## NaAlSe2 in C2/c, no. 15
r2SCAN shifted to the HSE06 gap results
direct absorption edge (α = 1 μm⁻¹): 3.62 eV
computed absorption onset energy minus bandgap: 0.28 eV
direct absorption edge (α = 10 μm⁻¹): 4.48 eV
α_direct at λ = 589 nm: 0.00 per μm
η_max of an ideal 0.5 μm thick solar cell (direct transitions only): 0.8 %

## La3Zn2Al9 in Immm, no. 71
DFT (r2SCAN) results
imaginary dielectric function ε2 (interband only) at 0.5 eV: 88
imaginary dielectric function ε2 (interband only) at 0.75 eV: 53
imaginary dielectric function ε2 (interband only) at 1 eV: 47
imaginary dielectric function ε2 (interband only) at 1.25 eV: 41
imaginary dielectric function ε2 (interband only) at 1.5 eV: 33
imaginary dielectric function ε2 (interband only) at 2 eV: 28

## MoFe4 in I4/mmm, no. 139
DFT (r2SCAN) results
enthalpy of formation: 0.08 eV atom⁻¹

## LaScCu2Si2 in P-3m1, no. 164
DFT (r2SCAN) results
electronic DOS at the Fermi energy: 0.34 per eV per atom

## Rb2AgPu3O12 in R-3m, no. 166
DFT (r2SCAN) results
ab-plane hole mass: 12 mₑ
c-axis hole effective mass: 20 mₑ

## Y4InC2Bi in P-6m2, no. 187
DFT (r2SCAN) results
density of states at the Fermi level with spin-orbit coupling: 0.26 per eV per atom

## alpha-PbBiVO5
DFT (r2SCAN) results
average Pb Bader charge: 1.50 e
average Bi Bader charge: 1.96 e
average V Bader charge: 2.24 e
average O Bader charge: -1.14 e

## Sr2Mg2Al15 in R-3m, no. 166
DFT (r2SCAN) results
Al 3p PDOS per atom integrated over occupied states: 2.3
occupied Al 3p band center relative to the Fermi level: -3.74 eV

## Ba2EuTaO6 in R-3, no. 148
DFT (r2SCAN) results
m*_DOS (electrons): 4.3 mₑ
CB effective density of states at 300 K: 2.3e+20 cm^-3
energy offset of the next same-spin conduction band: 3.20 eV
energy offset to the CBM of the other spin channel: 3.05 eV
hole effective mass: 2.8 mₑ
hole DOS effective mass: 3.4 mₑ

## Mg8AuZn2 in C2/m, no. 12
DFT (r2SCAN) results
spectral reflectance R(λ) at 450 nm: 82 %
spectral reflectance R(λ) at 550 nm: 82 %
spectral reflectance R(λ) at 633 nm: 81 %
spectral reflectance R(λ) at 650 nm: 81 %

## YCrAl5 in P4/mmm, no. 123
DFT (r2SCAN) results
computed E_gap: 0.00 eV

## Y3Rh4Ga2 in C2/m, no. 12
DFT (r2SCAN) results
imaginary dielectric function ε2 (interband only) at 3 eV: 13
imaginary dielectric function ε2 (interband only) at 5 eV: 6.9

## RbInSnAs2 in C2/m, no. 12
hybrid DFT (HSE06) results
computed E_gap: 0.45 eV

## Hf5Zr2N2 in C2/m, no. 12
DFT (r2SCAN) results
Re εr at 633 nm wavelength: -1.5
Im(ε) at 633 nm: 21

## BaNbO2(AsO4) in P21/c, no. 14
DFT (r2SCAN) results
average Ba Bader charge: 1.71 e
average Nb Bader charge: 2.81 e
average As Bader charge: 2.83 e
average O Bader charge: -1.22 e

## Sc3Cu2Ag in P4/mmm, no. 123
DFT (r2SCAN) results
copper electric field gradient (Vzz): 0.35 ×10²¹ V/m²
asymmetry parameter of the electric field gradient at Cu: 0.00
Cu quadrupolar coupling constant CQ (absolute value): 1.85 MHz
frequency of the uppermost Cu NQR line: 0.923 MHz
silver electric field gradient (Vzz): -2.04 ×10²¹ V/m²
asymmetry parameter of the electric field gradient at Ag: 0.00

## RbMgInAs2 in C2/m, no. 12
r2SCAN+rVV10 results
energy separation between the two highest valence bands: 0.00 eV

## Sc3InO in Cm, no. 8
DFT (r2SCAN) results
intraband plasma frequency: 1.92 eV
square root of the mean-square Fermi velocity: 2.36 ×10⁵ m/s
λ × ρ0: 33.3 ×10⁻¹⁶ Ω m²
lowest plasma frequency ωp: 1.60 eV
max. plasma freq.: 2.24 eV
resistivity–mean free path product along the best axis: 23.7 ×10⁻¹⁶ Ω m²

## Ni5Pt in P4/mmm, no. 123
DFT (r2SCAN) results
spectral reflectance R(λ) at 450 nm: 69 %
spectral reflectance R(λ) at 550 nm: 68 %
spectral reflectance R(λ) at 633 nm: 72 %
spectral reflectance R(λ) at 650 nm: 73 %

## Sr3Ir2Sb4 in C2/m, no. 12
r2SCAN+rVV10 results
Re εr at 633 nm wavelength: 1.6
Im(ε) at 633 nm: 13

## orthorhombic CaFeO3
r2SCAN+U results
spectral reflectance R(λ) at 450 nm: 32 %
spectral reflectance R(λ) at 550 nm: 26 %
spectral reflectance R(λ) at 633 nm: 23 %
spectral reflectance R(λ) at 650 nm: 23 %

## CaAlTeO6 in P-31c, no. 163
DFT (r2SCAN) results
enthalpy of formation: -2.11 eV atom⁻¹

## NiGeF4 in Pmn21, no. 31
r2SCAN+U results
computed volumetric deformation potential of the energy gap: 1.66 eV
computed volume deformation potential of the minimum direct band gap: 1.54 eV
d(log moment)/d(log volume): 0.01

## Nb3Pd in Cmmm, no. 65
DFT (r2SCAN) results
stiffness coefficient c11: 237 GPa
stiffness coefficient c12: 160 GPa
stiffness coefficient c13: 156 GPa
stiffness coefficient c22: 277 GPa
stiffness coefficient c23: 123 GPa
stiffness coefficient c33: 293 GPa